Computed values

monoclinic Ga₂InN₃ (Cm), biaxially strained by +2% in the (100) plane; DFT (PBE); distance from nitrogen to the furthest atom in its first coordination sphere: 2.231 Å; ε_zz (z normal to the (100) plane): -1.547 %
pyrochlore yttrium hafnate, ε_[110] = +1%, uniaxial; DFT (PBE); calculated lowest direct band-gap energy E_dir: 3.299 eV
monoclinic silicon carbide (Cm); DFT (r2SCAN) (remark: doubtful: it includes the strain energy of another functional's geometry); formation enthalpy: 0.53 eV atom⁻¹; vs expt.: SiC (phase not stated): formation enthalpy -15.2 kcal/mol
cubic Au₂RbK (Fm3̄m), biaxially strained by -1.6% in the (001) plane; PBEsol+D3; strain energy E_s: 1.133 meV atom⁻¹; direction-averaged in-plane stress σ_ip (positive for tension): -0.408 GPa
monoclinic SnK₂GeCl₆ (Pm), biaxially strained by -0.75% in the (100) plane; DFT (r2SCAN); distance from chlorine to the furthest atom in its first coordination sphere: 2.562 Å
monoclinic AlGa₇P₆Sb₂ (Pm); MACE-MPA-0 (machine-learned potential); formation enthalpy: -0.33 eV atom⁻¹
Pt4GeSi (P-6m2); PET-OMat-S (machine-learned potential); average volume per atom: 15.6 Å^3/atom
monoclinic zirconium disulfide (P2₁/c); DFT-LDA; ΔE (vs. P42/nmc phase): -178.8 meV atom⁻¹
orthorhombic GaScYN₃ (Imm2), biaxially strained by -3% in the (001) plane; DFT (PBEsol); cell length a: 3.100 Å; b-axis length: 4.523 Å; lattice parameter c: 9.680 Å; D_calc: 6.009 g/cc; average nearest-neighbour interatomic distance: 2.166 Å; smallest first-neighbour distance of yttrium: 2.262 Å
orthorhombic Mo₂WNbSe₈ (Pmm2), biaxially strained by +1.6% in the (010) plane; optB88-vdW (remark: doubtful); DOS within ~0.4 eV of E_F: 0.258 states/eV per atom
monoclinic Mn₃GeO₄ (Cm), ε_[010] = +2%, uniaxial; rev-vdW-DF2; average volume per atom: 11.6 Å^3/atom
monoclinic Al₄As₃Sb (Cm); DFT (PBEsol) (remark: without LO-TO splitting); highest optical phonon frequency at Γ: 365 cm^-1
hexagonal AlInSe₃ (P6₃/mmc); DFT (PBE) (remark: doubtful: it includes the strain energy of another functional's geometry); formation enthalpy: -0.55 eV atom⁻¹
tetragonal Zn₅S₄Se (I4̄m2); PET-OMat-S (machine-learned potential); formation enthalpy: -0.79 eV atom⁻¹
tetragonal In₂Au₄Rb (I4/mcm), ε_[001] = -0.8%, uniaxial; DFT (r2SCAN); DOS within ~0.4 eV of E_F: 0.337 states/eV per atom; strain energy E_s: 0.698 meV atom⁻¹; stress along the uniaxial loading direction (positive for tension): -1.199 GPa
Pb3Ge2Se5 (R-3m), at 2 GPa; DFT (PBEsol); average volume per atom: 24.6 Å^3/atom